Calculated properties

According to r2SCAN+rVV10, a heterostructure of monolayer WS2 on polar monolayer α-In2Se3 (√7×√7 on 2×2 cells, rotated by 19°, the polar layer strained to fit, the polar layer's dipole away from WS2, which lies on its sixfold side) (remark: not checked against measurements) has an interlayer binding energy of 14.99 meV/Å², an interlayer spacing between the facing atomic planes of 3.350 Å, an electrostatic potential step (vacuum above minus below) of -1.099 V and an electron transfer from the polar layer to WS2 of -4.08 ×10¹² cm⁻².